DFT results

[r²SCAN] tetragonal Be2PbZr2 (space group P4/mbm, No. 127): net spin moment = 0.00 μB per atom
[r²SCAN] Pd15TiSe32 (space group P1) (remark: the magnetic order is undecided): net spin moment = 0.03 μB per atom
[r²SCAN] hexagonal SnTi2 (space group P-62m, No. 189) (remark: the magnetic order is undecided): net spin moment = 0.00 μB per atom
[r²SCAN+rVV10] monoclinic CaTe4Y2 (space group P2/m, No. 10): net spin moment = 0.00 μB per atom
[r²SCAN] hexagonal C18Ga17Nb36Pd (space group P-6m2, No. 187): net spin moment = 0.00 μB per atom
[r²SCAN] PtSnO4 (space group I41md): net spin moment = 0.00 μB per atom
[r²SCAN] cubic Co17Ni12 (space group I-43m, No. 217): net spin moment = 1.38 μB per atom
[r²SCAN] CuPt-type AgPt: net spin moment = 0.00 μB per atom
[r²SCAN] orthorhombic CoGe2Zr3 (space group Pnma, No. 62): net spin moment = 0.00 μB per atom
[r²SCAN] ThCr2Si2-type BaRh2As2 (space group I4/mmm): net spin moment = 0.00 μB per atom
[HSE06+D3] wolframite-type O4ScTa: net spin moment = 0.00 μB per atom
[r²SCAN] LiNbN2 (space group R-3m): net spin moment = 0.00 μB per atom
[r²SCAN] monoclinic In5Mg7 (space group C2/m, No. 12): net spin moment = 0.00 μB per atom
[r²SCAN] monoclinic CaGeSe2 (space group Pm, No. 6): net spin moment = 0.00 μB per atom
[r²SCAN+rVV10] monoclinic Sc3Se2Te2 (space group C2/m, No. 12): net spin moment = 0.00 μB per atom
[r²SCAN] orthorhombic B2CrMn (space group Amm2, No. 38): net spin moment = 0.00 μB per atom
[r²SCAN+rVV10] monoclinic Br6InSb (space group C2, No. 5): net spin moment = 0.00 μB per atom
[r²SCAN] rhombohedral Cu3Mg2Os (space group R-3m, No. 166): net spin moment = 0.00 μB per atom
[r²SCAN] CaHo2ZrN4 (space group Fmm2) (remark: 4f moments left out): net spin moment = 0.00 μB per atom
[r²SCAN+rVV10] rhombohedral RbTbTe2 (space group R-3m, No. 166) (remark: 4f moments left out): net spin moment = 0.00 μB per atom
[r²SCAN] orthorhombic In2P4Sr3 (space group Pnnm, No. 58): net spin moment = 0.00 μB per atom
[r²SCAN+rVV10] monoclinic AgBa8Ga2 (space group C2/m, No. 12) (remark: the magnetic order is undecided): net spin moment = 0.03 μB per atom
[r²SCAN] orthorhombic ordered CdTe0.75Se0.25 (space group Pmm2, No. 25): net spin moment = 0.00 μB per atom
[r²SCAN+rVV10] cubic Er3In4Li (space group Im-3m, No. 229) (remark: 4f moments left out): net spin moment = 0.00 μB per atom